DFT results

SrSi4O9 (space group P-6c2)
functional: SevenNet-0 (machine-learned potential)
bulk modulus: 126 GPa

ordered Cd$_{0.25}$Zn$_{0.75}$Te$_{0.25}$S$_{0.25}$Se$_{0.5}$ (space group Amm2)
functional: PBEsol
shear modulus (Hill average): 22.37 GPa
Young's modulus (Hill average): 59.32 GPa
highest zone-centre vibration of the computed cell: 262.1 cm⁻¹
energy of mixing from CdZn3S2Se2 and CdZn3Te2Se2 in the Amm2 structure: 51.38 meV/atom
Poisson's ratio (Hill average): 0.326
longitudinal speed of sound in a polycrystal: 4.022 km/s

CaCd$_{2}$In intermetallic (space group Fm$\bar{3}$m), fixed CaAg$_{2}$In cell
functional: r2SCAN
mean distance to the nearest neighbour: 3.035 Å
mean distance from the Cd site to its 8 nearest neighbours: 3.035 Å

HgZnSi$_{2}$O$_{6}$ (space group R3)
functional: r2SCAN
density: 7.709 g/cm³
mean distance to the nearest neighbour: 1.868 Å
lattice constant a: 4.989 Å
lattice constant c: 12.53 Å
mean distance from the Si site to its 6 nearest neighbours: 1.825 Å